Computed values

| Crystal | Symmetry | Case | Theory | Remark | Result |
|---|---|---|---|---|---|
| N2O adsorbed on Ru(0001) precovered with 1.9 (Cp) per nm² | - | 1.59 nm² cell | rev-vdW-DF2 | - | d(N_ads–Ru_surf), shortest 1.99 Å; d(O_ads–Ru_surf), shortest 2.10 Å; d_N–N of the adsorbed species 1.37 Å; intra-adsorbate N–O bond length 1.40 Å |
| wurtzite AlN | P63mc | Ga on Al's site next to Y on Al's site, charge +1, spin 1/2, about C1 symmetry, nucleus: Y with 5 N at 2.14 to 2.85 Å, part of the defect, 2.2 Å from the atom with the most spin | r2SCAN on HSE06 geometries | the isotropic part lacks core polarization | ⁸⁹Y isotropic hyperfine coupling constant -3.77 MHz; anisotropic ⁸⁹Y hyperfine parameter b (A∥ = a + 2b) -13.2 MHz |
| beta-silicon nitride | - | vacancy-Hf pair (VN–HfSi), in its lowest form at each charge | DD-r2SCAN | not checked against measurements | ε(-/0) − E_v 3.59 eV; pressure coefficient of the energy separation from the VBM up to the (0/-1) level 13 meV/GPa; pressure dependence of the (0/-1) level depth below E_C, d(E_C − E_T)/dP 1 meV/GPa |
| gaseous NHiPr | - | name: isopropylaminyl radical | G0W0@ωB97X-D3(BJ)//ωB97X-D3(BJ) | not checked against measurements | vertical ionization energy from occupied level 1 (counted from the HOMO, degenerate levels as one) 10.4 eV; vertical ionization energy from occupied level 2 (counted from the HOMO, degenerate levels as one) 11.0 eV; vertical ionization energy from occupied level 3 (counted from the HOMO, degenerate levels as one) 12.7 eV; vertical ionization energy from occupied level 4 (counted from the HOMO, degenerate levels as one) 13.3 eV; vertical ionization energy from occupied level 5 (counted from the HOMO, degenerate levels as one) 13.5 eV; vertical ionization energy from occupied level 6 (counted from the HOMO, degenerate levels as one) 14.1 eV |
| a-InGaZnO (In:Ga:Zn = 3:2:1) | - | 11 O atoms (those within 4 Å of the defect) at an O vacancy (charge 0; the missing O was bonded to 2 In and 1 Ga; nearest metals In at 1.5 Å, In at 1.8 Å, Ga at 2.2 Å, In at 3.6 Å and Ga at 3.7 Å) | DFT (r2SCAN) | not checked against measurements; a learned potential made the glass; the structure isn't a minimum in HSE06 | average initial-state O 1s BE shift vs. the same atoms in the defect-free cell 0.23 eV |
| antimony(III) telluride | - | lattice Te atom given an initial recoil energy, tetradymite structure, bonded to 6 Sb, 140-atom cell at 0 K, at r2SCAN+rVV10's lattice, kicked about 3° off the line of one of its bonds, towards that neighbour, 3° from pointing at a bonded neighbour, 132° from the c axis, on a line that passes 0.2 Å from the Sb atom 3.2 Å ahead | r2SCAN molecular dynamics | - | maximum kinetic energy of any atom other than the PKA at a recoil energy of 6.91 eV 3.4 eV; maximum kinetic energy of any atom other than the PKA at a recoil energy of 8.29 eV 4.4 eV; maximum kinetic energy of any atom other than the PKA at a recoil energy of 9.09 eV 5.1 eV; maximum kinetic energy of any atom other than the PKA at a recoil energy of 9.95 eV 5.8 eV |
| amorphous In-Ga-O with In:Ga = 1:5 | - | Ga atom (bonded to 5 O; 2.58 Å from the defect) at interstitial H (charge +1; as a hydroxyl; nearest metals Ga at 2.4 Å, Ga at 2.6 Å, Ga at 2.9 Å, Ga at 2.9 Å and In at 3.1 Å) | LAK on r2SCAN geometries | such values missed their lab check; a learned potential made the glass; includes a lasting rearrangement of the glass | ⁷¹Ga NMR quadrupolar coupling parameter C_Q 21.9 MHz |
| gallium antimonide-I | - | vacancy-Be pair (VSb–BeGa), charge +2, C3v symmetry, local vibrational mode: the highest of 2, 2-fold degenerate | RPBE at r2SCAN's lattice | - | harmonic vibrational frequency (64-site supercell, single k-point) 538 cm^-1 |
| amorphous Y2Si2O7 | - | one H2O molecule, at one cell's bottleneck, in a ring of 4 Y, 3 Si and 7 O atoms, centred 1.3 Å from the nearest atom of the undisturbed glass, closest contact H to O 1.39 Å | r2SCAN+rVV10 | not checked against measurements; a learned potential made the glass; bonds of the glass change; for the intact gas, which may also react with the glass; one of the path's saddles is unconfirmed, so the barrier may be too low; a lower path may be missing; the top is approximate, as no saddle converged | gas permeation barrier, taken as the maximum insertion energy along the easiest path through the glass with respect to the free gas 0.92 eV; diffusion activation energy E_D (maximum along the most favourable pathway through the glass, measured from the most stable site) 2.16 eV; ZPVE contribution to the permeation energy barrier 0.08 eV |
| 4H-SiC | P63mc | Be on Si's site next to Sc on Si's site, 4H polytype, charge -2, spin 1/2, on the hexagonal site of Si and the quasi-cubic site of Si, about Cs symmetry, nucleus: Si with 4 C at 1.83 to 1.90 Å, 1.83 Å from the atom with the most spin, mean of 2 alike | hybrid DFT (HSE06) | the isotropic part lacks core polarization | ²⁹Si isotropic hyperfine coupling constant 31.0 MHz; axial spin-dipolar term b of the ²⁹Si A-tensor (A∥ = a_iso + 2b) 0.48 MHz |
| Hf | P63/mmc | interstitial B, most stable site, B next to 6 Hf, B taken from α-rhombohedral B | RPBE on rescaled r2SCAN geometries | the same calculation in r2SCAN missed its lab check on heats of solution | heat of solution without zero-point correction -0.58 eV |
| α-cristobalite SiO2(101) surface with 4.9 single silanol groups per nm² | - | band of the bend of OH bonded to Ga and Si (one mode per cell) at the reacting site before the step Ga-O-H* + HfCl4 → Ga-O-HfCl3* + HCl (earlier: GaMe3 binds at O-H and loses Me as CH4, then H2O replaces the grafted group's Me with OH, releasing CH4 (twice)), 1.6 nm² cell | DFT-PBEsol | not checked against measurements; another conformer than in r2SCAN+rVV10 | I_IR per cell (E ⊥ surface) 78 km/mol |
| elementary step COOH* → CO* + OH* over Si/Ti-terminated C54-TiSi2(131) with lattice axes ordered a < b < c | - | - | r2SCAN+rVV10//rev-vdW-DF2 | not checked against measurements | reaction energy for separately adsorbed reactants and products -1.19 eV |
| hafnium diboride | P6/mmm | magnesium impurity atoms dissolved, rich limits set by the pure elements or spontaneous vacancies, ignoring other compounds | RPBE on r2SCAN geometries | the same calculation in r2SCAN missed its lab check; may not be converged with the cell's size; this route is in doubt | equilibrium activation energy for diffusion by the Hf vacancy mechanism, relative to its most stable site (Hf-rich limit) 10.19 eV; equilibrium E_a for Hf-vacancy-assisted diffusion from the ground-state site, B-rich 7.25 eV |
| ordered Hf0.5Zr0.5O2 | Pc | vacancy-Ta pair (VZr–TaHf), an ordered alloy, in its lowest form at each charge | hybrid DFT (HSE06) | the supercell may bias an open shell's anisotropy; not checked against measurements | lowest principal value of the elastic dipole tensor for q = -4, E_F = E_VBM (positive = expansive) 1.8 eV; median eigenvalue of P_ij for q = -4 and E_F = E_v (positive = lattice expansion) 17.3 eV; largest elastic dipole eigenvalue at charge -4, Fermi energy at the valence-band maximum (positive if the lattice expands) 18.6 eV |
| Cl-on-Mo substitution at the tetragonal-MoSi2(110)/Ru(0001) coincidence interface | - | one solute atom per 1.24 nm², matched at 7:19 surface cells, rotated by 4.2°, Ru strained by 1.6% and 1.3% | DFT (r2SCAN) | not checked against measurements; an idealized interface, with no sites tried inside the Ru | segregation energy at the most stable site, relative to a substitutional site in bulk MoSi2 (negative = favorable segregation) -3.20 eV |
| O diffusion along the coincidence-site-lattice interface between Mo(110) and N-terminated TiN(111) | - | matched at 14:13 surface cells, rotated by 0.8°, TiN strained by 0.2% and -2.7% | DFT (r2SCAN) | this method missed its lab check; an idealized interface | energy difference between substitutional O and the most stable state of O there 0.39 eV; relative stability of the O interstitial (energy above the lowest-energy O state there) 0.00 eV |
| Cu at the Σ5 symmetric tilt GB in bcc W with boundary plane (210) and tilt axis [001] | - | substituting for W, 1.11 solute atoms per nm² | r2SCAN + Landauer transport | this method missed its lab check on pure metals' clean boundaries; may not be converged | ΔRA relative to the clean boundary 0.020 fΩ m²; areal resistance 1.44 fΩ m²; mean electron reflection probability 55.1 %; Landauer G/A 0.3828 ×10¹⁵ S/m² |
| bare (100) face of Ta | - | recoil ejection of Ta from the surface, kick along the outward normal to the Ta atom, which has 9 Ta-Ta bonds to the surface and is outermost, 0.87 nm² cell at 0 K, one trajectory after a recoil of 9.841 eV | r2SCAN molecular dynamics | - | net upward shift of the tantalum atom 185.53 fs into the trajectory 3.55 Å; net upward shift of the tantalum atom 233.53 fs into the trajectory 4.01 Å; net upward shift of the tantalum atom 293.53 fs into the trajectory 4.53 Å |
| clean Si(001)-2x1, P top layer | - | neutral S atom on Si's site, 2.36 nm² cell | rev-vdW-DF2//r2SCAN+rVV10 | r2SCAN+rVV10 missed its lab check; may include the trapping of the dopant's carrier; the dopant has lost some of that site's bonds | energy change on moving the atom from the ninth to the fourth layer, between dimer rows 0.07 eV |
| a-In2O3 | - | O atom (bonded to 3 In; 3.38 Å from the defect) at interstitial H (charge +1; as a hydroxyl; nearest metals In at 2.6 Å, In at 2.7 Å, In at 2.8 Å, In at 2.9 Å and In at 2.9 Å) | LAK on r2SCAN geometries | such values missed their lab check; a learned potential made the glass | ¹⁷O NMR quadrupolar coupling parameter C_Q 3.85 MHz |
| Si–N bond scission by N(CH3)4⁺/OH⁻ in water for the Si(NH2)2(OH)-NH2 cluster model of silicon nitride | - | 3 further explicit waters, etchant at 1 mol/L, its parts already together, associative path | ωB97M-V/SMD//B3LYP-D4 | this method missed its lab check | electronic energy of the post-reactive complex measured from the reactants at infinite separation -111.0 kJ/mol |
| rearranged form of amorphous InGaZnO4 with OH, then modified (added HF: 3.4 per nm²) | - | recoil ejection of Zn from the surface, kick along the outward normal to the Zn atom, which has 3 Zn-O and 1 Zn-F bonds to the surface and lies 1.29 Å below the highest atom, 1.16 nm² cell at 0 K | r2SCAN molecular dynamics | not checked against measurements; a learned potential made the glass | outward E_kin of ZnF(OH) after escape (estimate for 11.97 eV recoil) 1.14 eV; outward E_kin of ZnF(OH) after escape (estimate for 12.63 eV recoil) 0.93 eV |
| monoclinic hafnia | - | N-Ta pair (N_{i}–Ta_{Hf}), charge -3, spin 1/2, about C1 symmetry, nucleus: N with 1 Ta at 2.10 Å, 3 Hf at 2.12 to 2.23 Å and 1 O at 2.38 Å, part of the defect, 2.1 Å from the atom with the most spin | PBEsol on HSE06 geometries | the sign means little, as η is near 1 | quadrupolar coupling constant C_Q for nitrogen-14 -0.57 MHz |
| unsupported (101) thin film of I41/amd anatase TiO2 with a thickness of 6 metal-atom layers | - | 2×1 cell, bare, doped with 1 Ta for Ti and 1 N for O per 39 Å² cell, dopants in the middle layers | r2SCAN on r2SCAN+rVV10 geometries | not checked against measurements | solution energy (taking up monoclinic TaON and giving off rutile TiO2) 0.472 eV per Ta; absolute change on doping in the vacuum-level difference between the two faces 0.00 eV |
| substitutional Cl–V_Ru pair diffusion along the Σ3 (112)[1-10] symmetric tilt grain boundary in CsCl-type RuAl | - | - | DFT (r2SCAN) | not checked against measurements | segregation energy relative to the same defect in bulk RuAl (negative = favourable) -1.52 eV |
| ZrC | Fm-3m | Cr migration by the vacancy mechanism, on Zr's site, paired with a vacancy of Zr | optB86b-vdW on r2SCAN geometries | not checked against measurements | E_b(solute–vacancy), with E_b > 0 for attraction 1.56 eV |
| Ru(EtCp)2 adsorbed on a free monolayer of WS2 | - | coverage 0.72 per nm², intact | rev-vdW-DF2//r2SCAN+rVV10 | not checked against measurements | adsorption energy, negative when adsorption is favourable -0.65 eV |
| clean (0001)-oriented surface of La2O3 in the hexagonal phase | - | reaction La* + 3 HCl(g) + TMEDA(g) → La vacancy holding 3 H + LaCl3(TMEDA)(g) (TMEDA = tetramethylethylenediamine) at a top La atom (originally bonded to 6 O), 1.20 nm² cell | r2SCAN+rVV10 | not checked against measurements | net reaction energy per atom removed -3.23 eV |
| Σ59 (553)[1-10] symmetric tilt grain boundary in fcc Cu | - | pulled along its normal at 0 K with the lateral lattice held, 50-site bicrystal 2.5 Å across at its narrowest with boundaries 12 Å apart, 450 eV cutoff, strain counted from the clean bicrystal's length, tension positive | RPBE | - | normal component of stress at 0% extension -0.1 GPa; normal component of stress at 3% extension 4.3 GPa; normal component of stress at 6% extension 7.2 GPa; normal component of stress at 9% extension 9.5 GPa; normal component of stress at 9.75% extension 9.3 GPa |
| wurtzite gallium nitride | - | Rh-on-Ga substitution (RhGa), charge 0, spin 1, about C3v symmetry, nucleus: N with 3 Ga at 1.96 Å and 1 Rh at 1.99 Å, 1.99 Å from the atom with the most spin | r2SCAN on HSE06 geometries | - | quadrupolar coupling constant C_Q for nitrogen-14 2.23 MHz; Voronoi spin population of the atom 0.012 electrons |
| germanium | Fd-3m | substitutional Mn on the Ge site at a perfect screw dislocation, Burgers vector 1/2⟨110⟩, line along ⟨110⟩, core structure: glide set, reconstructed with a double period, one defect per 16.1 Å of line | DFT (r2SCAN) | this method missed its lab check in Si | segregation energy to the dislocation with E_F at VBM + 0.05 eV, sign chosen so that positive means attraction 1.02 eV; segregation energy to the dislocation with E_F at VBM + 0.15 eV, sign chosen so that positive means attraction 1.02 eV |